First-principles data

* Co3Ni3Pd4 [No. 8], ε_[100] = -0.8%, uniaxial: EAM (force field) volume 12.7 Å³ per atom
* NaS3Ta [No. 160], under an applied pressure of 2 GPa: hybrid DFT (HSE06) calculated band gap 0.89 eV